{"formula": "Ga5PAs3Sb", "sg": "Imm2", "xc": "SevenNet-0 (machine-learned potential)", "heat of formation [eV/atom]": -0.30}